formula & system & theory & remark & log10 of the W(110)/SiO2 uptake rate ratio at 150 °C \\
\hline
pair of bare W(110) and, as its reference, amorphous SiO2 with 4.1 OH/nm² & initial uptake of (cyclopentadienyl)tris(dimethylamido)hafnium after the inhibitor trimethoxy(propyl)silane (100 Pa; a layer with a one-molecule gap in each cell wherever it stays), P_prec = 10 Pa & transition-state theory on optB88-vdW//r2SCAN+rVV10 (no better than guessing on published processes) & r2SCAN+rVV10 missed its lab check on sticking probabilities; first steps on ideal surfaces, not a film's selectivity; one patch of a glass that a learned potential made; the slab has a lower form; this approach missed its lab check on selectivity & 0.0 \\